Simulation summary

orthorhombic SnSi2O6 (space group C222, orthorhombic) by rigid-ion Morse (force field) → volume 16.8 Å³/atom